Task: estimate the r²SCAN result for Mg₃BN₃ (space group P6₃/m, hexagonal).
Answer: mean on site force constant (Mg) 167 N/m, mean on site force constant (B) 423 N/m and mean on site force constant (N) 302 N/m

Q: What does r2SCAN+rVV10 give for Ga2Te3 (space group Cc) (at 300 K)?
A: The lattice thermal conductivity is 3.2 W/(m K), the isotopically pure lattice thermal conductivity is 3.3 W/(m K), the lattice thermal conductivity in 100 nm grains is 2.0 W/(m K), the lattice thermal diffusivity is 2.5 mm²/s, the isochoric heat capacity is 1.28 MJ/(m³ K) and the heat capacity weighted anharmonic linewidth percent of frequency is 1.1.
In experiments on Ga2Te3 (F-43m), the thermal conductivity is 0.5 W/(m K) (lowest value, nearly temperature independent).

Task: estimate the HSE06 result for BiS₂ (space group C2/m, monoclinic).
Answer: electronic permittivity 8.45, refractive index 2.91, birefringence 0.624, reflectance below the gap 0.238 and electronic polarisability 13.6 Å³ per formula unit

Task: estimate the PBEsol result for D03 Fe₃Co.
Answer: plasma energy (carriers by spin, majority) 4.4 eV, states at Fermi level (carriers by spin, majority) 0.40 per eV per atom, electron phonon coupling lambda (carriers by spin, majority) 0.11, transport electron phonon coupling (carriers by spin, majority) 0.12, plasma energy (carriers by spin, minority) 2.6 eV and states at Fermi level (carriers by spin, minority) 0.47 per eV per atom